First-principles data

DFT-r2SCAN predicts that a sheet of GaN has an electron affinity of 2.78 eV.

PBE+D3(BJ) predicts that MgCdNF [P3m1] (at 6 GPa) has an average volume per atom of 14.3 Å³ per atom.

DFT-PBE predicts that Sr2HfSnO6 [I4/m] has an average volume per atom of 13.9 Å³ per atom.

PET-MAD-S 1.6+D3(BJ) (machine-learned potential) predicts that hexagonal Al2InN3 [P63mc] has an average volume per atom of 11.9 Å³ per atom.

DFT-PBEsol predicts that trigonal ordered Cd0.5Zn0.5S0.75Se0.25 [P3m1] (-1.5% biaxial strain in the (0001) plane) has a calculated E_gap of 1.04 eV.

DFT-PBE predicts that trigonal AgGaO2 [P3m1] has an E_f of -0.94 eV/atom.

DFT (LDA) gives tetragonal ordered KTa0.5Nb0.5Se3 [P4/mmm] an elastic tensor component C33 of 148.4 GPa, an elastic tensor component C44 of 22.00 GPa, a Poisson's ratio (Hill) of 0.316, a polycrystalline longitudinal elastic wave velocity vl of 4.664 km s⁻¹, a S-wave velocity of the polycrystalline material of 2.421 km s⁻¹ and a Debye temperature (elastic) of 275.2 K.

DFT-PBE predicts that orthorhombic ordered Sc0.8In0.2N [Immm] (-0.8% biaxial strain in the (010) plane) has a lattice parameter a of 3.196 angstrom, a b-axis lattice constant of 4.571 angstrom, a length of lattice vector c of 15.91 angstrom, a density of 5.209 g/cm³, a mean nearest-neighbor separation of 2.228 angstrom and a minimum first-shell distance around Sc of 2.198 angstrom.